First-principles data

tetragonal SeO2 (P42/mbc, tetragonal) by HSE06+D3(BJ) (remark: without LO-TO splitting) => highest zone-center phonon frequency 973 cm⁻¹
L12 TaRh3 (Pm-3m, cubic), under uniaxial strain of -3.6% in the [110] direction by PBEsol (remark: without LO-TO splitting) => highest zone-center phonon frequency 270 cm⁻¹
orthorhombic WSnSSe3 (Pmn21, orthorhombic) by r2SCAN+rVV10 (remark: without LO-TO splitting) => highest zone-center phonon frequency 350 cm⁻¹
rhombohedral Ga7P2As2Sb3 (R3m, rhombohedral) by PBEsol (remark: without LO-TO splitting) => highest zone-center phonon frequency 348 cm⁻¹
Hg2SeTe (R3m) by PET-OMat-S (machine-learned potential) (remark: without LO-TO splitting) => highest zone-center phonon frequency 156 cm⁻¹
ScCuSi (P63/mmc), +0.8% biaxial strain in the (0001) plane by r2SCAN (remark: without LO-TO splitting) => highest zone-center phonon frequency 353 cm⁻¹
tetragonal HfZrTi2As2 (I4mm, tetragonal), under 5 GPa by MACE-MPA-0 (machine-learned potential) (remark: without LO-TO splitting) => highest zone-center phonon frequency 322 cm⁻¹
Ti3S4Te2 (P3m1) by rVV10 (remark: without LO-TO splitting) => highest zone-center phonon frequency 350 cm⁻¹
rhombohedral CdGaAsSe (R3m, rhombohedral) by MACE-MPA-0 (machine-learned potential) (remark: without LO-TO splitting) => highest zone-center phonon frequency 211 cm⁻¹
orthorhombic KAu2PSe4 (I222, orthorhombic), under 4.5 GPa by PBEsol (remark: without LO-TO splitting) => highest zone-center phonon frequency 413 cm⁻¹
orthorhombic Ba2Tl2O5 (Ima2, orthorhombic) by PBEsol (remark: without LO-TO splitting) => highest zone-center phonon frequency 554 cm⁻¹
rhombohedral Ca3MoO6 (R-3, rhombohedral) by PBEsol (remark: without LO-TO splitting) => highest zone-center phonon frequency 765 cm⁻¹
monoclinic YAgSn2S4 (P2/m, monoclinic), under uniaxial strain of -1% in the [001] direction by PBEsol (remark: without LO-TO splitting) => highest zone-center phonon frequency 280 cm⁻¹
RbScTe2 (R-3m), +0.5% uniaxial strain along [1-100] by PBEsol (remark: without LO-TO splitting) => highest zone-center phonon frequency 233 cm⁻¹
TiCo2In (Fm-3m) by SevenNet-l3i5 (machine-learned potential) (remark: without LO-TO splitting) => highest zone-center phonon frequency 193 cm⁻¹
tetragonal TaPd2Ni (P4/mmm, tetragonal), under biaxial strain of -2.4% in the (001) plane by PET-OMat-S (machine-learned potential) (remark: without LO-TO splitting) => highest zone-center phonon frequency 231 cm⁻¹
tetragonal NbPd4 (I4/m, tetragonal), under biaxial strain of -0.5% in the (001) plane by PBEsol (remark: without LO-TO splitting) => highest zone-center phonon frequency 204 cm⁻¹
1T-TaTe2 (P-3m1, trigonal) by HSE06+D3(BJ) (remark: without LO-TO splitting) => highest zone-center phonon frequency 236 cm⁻¹
cubic Cs3TeO4F (P-43m, cubic), (111) biaxial strain, ε_∥ = +3%, ε_⊥ = 0 by r2SCAN (remark: without LO-TO splitting) => highest zone-center phonon frequency 782 cm⁻¹
Sr6Bi3IBr2 (C2/m), +4.5% biaxial strain in the (001) plane by PBEsol (remark: without LO-TO splitting) => highest zone-center phonon frequency 123 cm⁻¹
InPb (P4/mmm) by r2SCAN (remark: without LO-TO splitting) => highest zone-center phonon frequency 88 cm⁻¹
MgSe (F-43m), on the lattice of MgPo by PBEsol (remark: without LO-TO splitting) => highest zone-center phonon frequency 149 cm⁻¹
tetragonal SrLu2S2H4 (I4/mmm, tetragonal), under uniaxial strain of -0.5% in the [100] direction by r2SCAN (remark: without LO-TO splitting) => highest zone-center phonon frequency 1138 cm⁻¹
trigonal Ag2ThBr6 (P-31m, trigonal) by MACE-MPA-0+D3(BJ) (machine-learned potential) (remark: without LO-TO splitting) => highest zone-center phonon frequency 177 cm⁻¹
rhombohedral RbSrCaO6I (R3, rhombohedral), under 2.5 GPa by PBEsol (remark: without LO-TO splitting) => highest zone-center phonon frequency 718 cm⁻¹
Ti4GaSn (P-6m2), -1.5% biaxial strain in the (11-20) plane by PBEsol (remark: without LO-TO splitting) => highest zone-center phonon frequency 332 cm⁻¹
orthorhombic MgScTiCSn (Pmmm, orthorhombic), under uniaxial strain of +0.75% in the [010] direction by MACE-MPA-0 (machine-learned potential) (remark: without LO-TO splitting) => highest zone-center phonon frequency 435 cm⁻¹
monoclinic Na2YScSeS3 (Pm, monoclinic) by PBEsol (remark: without LO-TO splitting) => highest zone-center phonon frequency 295 cm⁻¹
tetragonal WAu3 (P4/nmm, tetragonal) by MACE-MPA-0 (machine-learned potential) (remark: without LO-TO splitting) => highest zone-center phonon frequency 136 cm⁻¹
cubic CdAuSn (F-43m, cubic), using the AgAuSn cell parameters by HSE06 (remark: without LO-TO splitting) => highest zone-center phonon frequency 135 cm⁻¹
hexagonal VSi2, under biaxial strain of +2% in the (11-20) plane by MACE-MPA-0 (machine-learned potential) (remark: without LO-TO splitting) => highest zone-center phonon frequency 365 cm⁻¹
tetragonal Ta3V2 (I4/mmm, tetragonal) by r2SCAN (remark: without LO-TO splitting) => highest zone-center phonon frequency 231 cm⁻¹